First-principles data

Compound  Space group  Case  Method  Remark  Result
HfZrO4  Pc  point defect F_O, O site, 1 Hf + 2 Zr neighbours at a mean 2.11 Å, net moment 0 μB at charge +1 and 1 μB at charge 0, metastable form at charge +1  HISS  the host also self-traps holes; such values missed their lab check  vertical emission energy for radiative capture of a hole by the defect in charge state 0 4.86 eV
β-Ga2O3  C2/m  Hf on Ga's site next to a vacancy of O, on the Ga site with 6 O neighbours at a mean 2.00 Å and the O site with 4 Ga neighbours at a mean 2.01 Å, net spin 1 μB at charge +2 and 0 μB at charge +1, in a metastable form at charge +2 and +1  r2SCAN  one charge is never the lowest (negative U); the pair isn't bound at some charges; such energies were too low in their lab check  vertical emission energy for radiative capture of an electron by the defect in charge state +2 0.48 eV; vertical absorption energy for exciting an electron from the defect at charge +1 to the conduction band 2.70 eV